{"compound": "Fe4Ga", "space_group": "R-3m", "method": "r2SCAN meta-GGA", "net magnetic moment μ [μ_B/atom]": 2.01}